{"compound": "Nb₂W₅", "space_group": "#166", "system": "(0001) surface plane, 6.4 Å slab", "method": "MGGAC", "average DOS within approximately ±0.2 eV of the Fermi level [states/eV per atom]": 0.935}
{"compound": "CsLa₂O₄Rb", "space_group": "#187", "system": "neutral vacant O site (site 1 of 2), 32 atoms per supercell", "method": "HLE16", "total spin moment m_s of the cell [μB]": 1.998, "maximum site-projected spin moment [μB]": 0.349}
{"compound": "D019 Ir₃W", "system": "Rh on the Ir site, substituted fraction x = 1/18", "method": "DFT (PBEsol)", "average DOS within approximately ±0.4 eV of the Fermi level [states/eV per atom]": 0.561}
{"compound": "AgHg2GaSe4", "space_group": "I-42m", "system": "Tl substituting for Hg, 1 in 8", "method": "N12", "energy of substitution [eV]": 0.3}
{"compound": "K₂MgSSe₃Zr", "space_group": "#6", "method": "DFT (PBEsol)", "remark": "doubtful", "direction-averaged hole mass m_h (harmonic mean) [m0]": 0.491}
{"compound": "Mg₂S₅TeZn₄", "space_group": "#143", "system": "Ca on the Mg site (4-fold site), substituted fraction x = 1/6", "method": "r2SCANh", "theoretical maximum bandgap in the neighbourhood of the Fermi energy [eV]": 3.395, "theoretical E_gap (HOMO-LUMO) [eV]": 3.395}
{"compound": "stannite-type Cu₂HgSnTe₄", "system": "Na on the Hg site, substituted fraction x = 1/4", "method": "PET-MAD-S 1.6 (machine-learned potential)", "energy of substitution [eV]": -1.1}
{"compound": "Cu₈Ti₃", "space_group": "#12", "method": "r2SCAN meta-GGA", "magnetic moment per atom [μB/atom]": 0.1}